Calculated properties

We ran HSE06 on Ag$_{7}$Cu (#139) and found that its arithmetic mean of the Voigt and Reuss shear moduli is 33.06 GPa, its E$_{VRH}$ is 88.46 GPa, its c$_{11}$ is 113.9 GPa, its c$_{12}$ is 82.38 GPa, its c$_{13}$ is 77.00 GPa and its c$_{33}$ is 117.4 GPa.
When TaCo$_{4}$Al$_{3}$ (#139) is calculated with SevenNet-l3i5 (machine-learned potential), the arithmetic mean of the Voigt and Reuss shear moduli is 64.22 GPa, the E$_{VRH}$ is 173.8 GPa, the c$_{11}$ is 302.5 GPa, the c$_{12}$ is 116.2 GPa, the c$_{13}$ is 172.2 GPa and the c$_{33}$ is 250.2 GPa.